rev-vdW-DF2 run on α-cristobalite SiO2(101) with a single-silanol density of 4.9 nm⁻², band of the C-C stretch of CH bonded to two C and Ru (mixed with the bend of CH bonded to two C and Ru; the higher in wavenumber of 2 such; 2 modes per cell) at the reacting site before the step O-Ru(C5H5)* + HCOOH → O-Ru(O2CH)* + CpH (earlier: RuCp2 binds at O-H and loses Cp as CpH), 1.6 nm² surface cell finished: average length of the bonds undergoing the stretching vibration = 1.442 Å
rev-vdW-DF2 run on OH-terminated amorphous InGaZnO4 (6.9 OH nm⁻²), band of the O-H stretch of weakly hydrogen-bonded OH bonded to Ga (one mode per cell) at the reacting site before the step O-H* + SiH3(NiPr2) → O-SiH3* + HNiPr2, 1.2 nm² surface cell (remark: one small patch, and a learned potential made the glass) finished: average length of the bonds undergoing the stretching vibration = 0.974 Å
DFT (PBEsol) run on β-Si3N4(0001) with surface densities of 6.0 nm⁻² for OH and 6.0 nm⁻² for NH, band of the symmetric Hf-Cl stretch of Cl bonded to Hf (one mode per cell) at the reacting site after the step O-H* + HfCl4 → O-HfCl3* + HCl, 1.5 nm² surface cell (remark: the product may have lower forms) finished: average length of the bonds undergoing the stretching vibration = 2.316 Å
DFT (PBEsol) run on hydroxylated α-Al2O3(0001) surface with 15.3 bridging OH groups per nm², band of the O-H stretch of weakly hydrogen-bonded OH bonded to two Al (one mode per cell) at the reacting site after the step O-H* + Hf(MeCp)2Me(OMe) → O-Hf(MeCp)2(OMe)* + CH4, 1.4 nm² surface cell (remark: the product may have lower forms) finished: average length of the bonds undergoing the stretching vibration = 0.974 Å
r²SCAN+rVV10 run on adsorbate-free Si(001)-(2x1), band of the antisymmetric Ge-H stretch of GeH2 bonded to Ge (one mode per cell) at the reacting site after the step Ge2H6(g) → Ge2H5* + H* (at neighbouring atoms of two dimers in one row (bare Si and bare Ge)), 2.4 nm² surface cell (remark: the product may have lower forms) finished: average length of the bonds undergoing the stretching vibration = 1.526 Å, Cartesian spring constant between the bonded atoms along the internuclear axis = 16.4 eV/Å²
DFT (PBEsol) run on Ru(0001) with 0.25 ML of O in hcp hollows, (2×2), band of the antisymmetric C-H stretch of CH3 bonded to Si (6 modes per cell) at the reacting site after the step SiMe3(NMe2) → SiMe3* + NMe2*, 1.0 nm² surface cell (remark: the product may have lower forms) finished: average length of the bonds undergoing the stretching vibration = 1.104 Å